compound; case; functional; remark; transition level above valence band of amorphous La2O3 (+1/0) [eV]
V_O near the a-La2O3/a-SiO2 interface; 4.0 Å into the amorphous La2O3 from interface 2, at a site bonded to 4 La; HISS; "one site in one model; a metastable level in HSE06; not converged with the cell's size; the same calculation in HSE06 missed its lab check"; 4.34